HSE06 on r2SCAN geometries gives a Zn atom (with a share of the trapped electrons; neighbours O at 1.94 and 1.99 Å; nearest metal Ga at 2.46 Å; 3.83 Å from the defect) at interstitial H (charge -1; as a hydroxyl; nearest metals Zn at 2.7 Å, In at 2.7 Å, Ga at 3.0 Å, Ga at 3.1 Å and In at 3.2 Å) in reduced-density amorphous InGaZnO4 (ρ = 5.24 g cm⁻³) (remark: such values missed their lab check; a learned potential made the glass; metals trap two of the electrons, and in HSE06 such forms are almost never as stable as charge +1; includes a lasting rearrangement of the glass) a C_Q(⁶⁷Zn) of 42.3 MHz and an EFG tensor asymmetry of 0.23.